Simulation summary

baddeleyite-type hafnium oxide, La–Li defect pair (La_Hf–Li_i), charge +1, spin 1/2, about C1 symmetry, nucleus: Hf with 7 O at 2.03 to 2.73 Å and 1 Li at 2.58 Å, 2.73 Å from the atom with the most spin | r2SCAN on HSE06 geometries | N↑ − N↓ in the atom's Voronoi cell -0.010 electrons
monoclinic ZrO2 (P21/c), Pt on Zr's site, charge +2, spin 1, about C1 symmetry, nucleus: Zr with 7 O at 2.06 to 2.26 Å, 4.33 Å from the atom with the most spin | r2SCAN on HSE06 geometries (remark: a lower, rearranged state exists) | N↑ − N↓ in the atom's Voronoi cell 0.001 electrons
hafnon (hafnium silicate), Si–Ti defect pair (SiHf–TiHf), charge +1, spin 1/2, about C1 symmetry, nucleus: Ti with 7 O at 1.88 to 2.17 Å, part of the defect, 5.41 Å from the atom with the most spin | HSE06 | N↑ − N↓ in the atom's Voronoi cell -0.001 electrons
InP (indium phosphide), Si–H defect pair (Si_In–H_i), charge +1, spin 1/2, about C3v symmetry, nucleus: In with 4 P at 2.54 to 2.59 Å, 6.86 Å from the atom with the most spin, mean of 3 alike | r2SCAN on HSE06 geometries (remark: this charge is never the stable one) | N↑ − N↓ in the atom's Voronoi cell 0.017 electrons
4H-silicon carbide, O–Si defect pair (OC–SiC), 4H polytype, charge +1, spin 1/2, on the hexagonal site of C and the quasi-cubic site of C, about Cs symmetry, nucleus: Si with 4 C at 1.85 to 1.88 Å, 2.93 Å from the atom with the most spin, mean of 2 alike | r2SCAN on HSE06 geometries (remark: this charge is never the stable one) | N↑ − N↓ in the atom's Voronoi cell 0.020 electrons
rutile tin dioxide, Zn-on-Sn substitution (ZnSn), charge -1, spin 1/2, about Cs symmetry, nucleus: Sn with 6 O at 2.06 to 2.07 Å, 3.72 Å from the atom with the most spin | r2SCAN on HSE06 geometries | N↑ − N↓ in the atom's Voronoi cell -0.001 electrons
GaP (gallium phosphide), Hf-on-Ga substitution (HfGa), charge -1, spin 1, about C3v symmetry, nucleus: Ga with 4 P at 2.34 to 2.37 Å, 3.88 Å from the atom with the most spin, mean of 3 alike | DD-PBE0 on HSE06 geometries | N↑ − N↓ in the atom's Voronoi cell 0.021 electrons
diamond cubic Si (Fd-3m), B on Si's site next to Se on Si's site, charge 0, spin 1/2, about Cs symmetry, nucleus: Se with 1 B at 2.38 Å and 3 Si at 2.51 to 2.54 Å, part of the defect, 2.53 Å from the atom with the most spin | DD-PBE0 on HSE06 geometries (remark: probably depends on the cell's size) | N↑ − N↓ in the atom's Voronoi cell 0.028 electrons
hexagonal lanthanum oxide (#164), Hf–Sr defect pair (HfLa–SrLa), charge +1, spin 1/2, about C1 symmetry, nucleus: La with 8 O at 2.34 to 2.86 Å, 2.81 Å from the atom with the most spin | r2SCAN on HSE06 geometries (remark: a lower, rearranged state exists) | N↑ − N↓ in the atom's Voronoi cell -0.006 electrons
wurtzite GaN (P63mc), Ca on Ga's site next to In on Ga's site, charge +1, spin 1, about Cs symmetry, nucleus: Ga with 4 N at 1.93 to 1.95 Å, 4.67 Å from the atom with the most spin, mean of 2 alike | r2SCAN on HSE06 geometries | N↑ − N↓ in the atom's Voronoi cell 0.002 electrons
alpha-alumina (#167), Rh-on-Al substitution (RhAl), charge +1, spin 1/2, about C1 symmetry, nucleus: Rh with 6 O at 1.94 to 1.98 Å, part of the defect and with the most spin | r2SCAN on HSE06 geometries | N↑ − N↓ in the atom's Voronoi cell 0.662 electrons
Ge (germanium), Cd at a substitutional site (CdGe), at the measured lattice, charge 0, spin 1, about C3v symmetry, nucleus: Ge with 4 Ge at 2.41 to 2.45 Å, 2.41 Å from the atom with the most spin, mean of 3 alike | DD-PBE0 on HSE06 geometries (remark: probably depends on the cell's size; sensitive to the k-mesh) | N↑ − N↓ in the atom's Voronoi cell 0.011 electrons
zincblende Si0.5Ge0.5, Mn-on-Si substitution (MnSi), an ordered alloy, charge -1, spin 2, about Cs symmetry, nucleus: Ge with 3 Si at 2.37 to 2.39 Å and 1 Mn at 2.52 Å, 2.52 Å from the atom with the most spin | r2SCAN on HSE06 geometries (remark: may be spin-contaminated) | N↑ − N↓ in the atom's Voronoi cell -0.165 electrons
bixbyite yttrium oxide, N–vacancy defect pair (NO–VY), charge -1, spin 1/2, on the Y site with 6 O at a mean 2.28 Å, about C1 symmetry, nucleus: Y with 6 O at 2.24 to 2.33 Å, 5.0 Å from the atom with the most spin | DD-PBE0 on HSE06 geometries (remark: this charge is never the stable one) | N↑ − N↓ in the atom's Voronoi cell 0.001 electrons
GaAs (gallium arsenide), B–vacancy defect pair (BGa–VGa), charge -2, spin 1/2, about Cs symmetry, nucleus: Ga with 4 As at 2.45 to 2.49 Å, 5.76 Å from the atom with the most spin | HSE06 | N↑ − N↓ in the atom's Voronoi cell 0.018 electrons | spin-up minus spin-down s occupation in the atom's PAW sphere 0.003 electrons | p contribution to the site's PAW-sphere spin magnetisation 0.013 electrons | d-orbital spin population in the atom's PAW sphere 0.001 electrons
Si2N2O (Cmc21), Mn on Si's site, charge +1, spin 1, about C1 symmetry, nucleus: Si with 1 O at 1.61 Å and 3 N at 1.71 to 1.77 Å, 3.07 Å from the atom with the most spin, mean of 2 alike | PBEsol on HSE06 geometries | N↑ − N↓ in the atom's Voronoi cell 0.012 electrons
β-Ga2O3 (C2/m), Fe on Ga's site next to S on O's site, charge +2, spin 5/2, on the O site with 3 Ga at a mean 1.91 Å and the Ga site with 6 O at a mean 2.00 Å, about C1 symmetry, nucleus: Fe with 5 O at 1.94 to 2.10 Å and 1 S at 2.63 Å, part of the defect and with the most spin | PBEsol on HSE06 geometries | N↑ − N↓ in the atom's Voronoi cell 3.960 electrons
MgO (magnesium oxide), Hf-on-Mg substitution (HfMg), charge +1, spin 1/2, about D4h symmetry, nucleus: Hf with 6 O at 2.08 to 2.17 Å, part of the defect and with the most spin | PBEsol on HSE06 geometries (remark: not a gapped ground state in this method) | N↑ − N↓ in the atom's Voronoi cell 0.451 electrons
cubic diamond (C), Mn on C's site, charge +1, spin 1, about C3v symmetry, nucleus: C with 4 C at 1.51 to 1.55 Å, 2.56 Å from the atom with the most spin, mean of 12 alike | r2SCAN on HSE06 geometries | N↑ − N↓ in the atom's Voronoi cell 0.016 electrons
ZnO (zinc oxide), Ag–F defect pair (AgZn–FO), charge +1, spin 1/2, about Cs symmetry, nucleus: Ag with 3 O at 2.05 to 2.14 Å, part of the defect and with the most spin | HSE06 | N↑ − N↓ in the atom's Voronoi cell 0.426 electrons | spin-up minus spin-down s occupation in the atom's PAW sphere -0.003 electrons | p contribution to the site's PAW-sphere spin magnetisation 0.004 electrons | d-orbital spin population in the atom's PAW sphere 0.409 electrons
ordered Hf0.5Zr0.5O2 (#7), N–W defect pair (NO–WHf), polar orthorhombic phase, Hf and Zr in alternate (001) planes, charge 0, spin 1/2, on the O site with 2 Hf and 1 Zr at a mean 2.11 Å, about C1 symmetry, nucleus: W with 1 N at 1.77 Å and 5 O at 1.99 to 2.30 Å, part of the defect and with the most spin | r2SCAN on HSE06 geometries | N↑ − N↓ in the atom's Voronoi cell 0.772 electrons
AlN (aluminum nitride), Sc–Zr defect pair (ScAl–ZrAl), charge 0, spin 1/2, about C1 symmetry, nucleus: Sc with 4 N at 2.05 to 2.10 Å, part of the defect, 3.02 Å from the atom with the most spin | PBEsol on HSE06 geometries | N↑ − N↓ in the atom's Voronoi cell 0.275 electrons
tetragonal germanium dioxide, Cd-on-Ge substitution (CdGe), charge -1, spin 1/2, about D2h symmetry, nucleus: O with 2 Ge at 1.79 Å and 1 Cd at 2.11 Å, 2.11 Å from the atom with the most spin, mean of 2 alike | r2SCAN on HSE06 geometries | N↑ − N↓ in the atom's Voronoi cell -0.004 electrons
zincblende boron nitride, Cr-on-B substitution (CrB), charge 0, spin 3/2, about C2v symmetry, nucleus: Cr with 4 N at 1.81 to 1.82 Å, part of the defect and with the most spin | HSE06 | N↑ − N↓ in the atom's Voronoi cell 2.655 electrons | spin-up minus spin-down s occupation in the atom's PAW sphere 0.023 electrons | p contribution to the site's PAW-sphere spin magnetisation 0.061 electrons | d-orbital spin population in the atom's PAW sphere 2.595 electrons